At the DFT-PBEsol level, O/Ru(0001) (single adatom) (remark: not checked against measurements) shows an E$_{ads}$ (vs. isolated atom, negative = bound) of -6.497 eV.

According to r2SCAN+rVV10, an isolated Cu adatom on Cu(100) with 0.25 ML of Co substituted into the surface layer (remark: this method missed its lab check on metal adatoms; the added element's arrangement is assumed) has an E$_{ads}$ (vs. isolated atom, negative = bound) of -3.447 eV.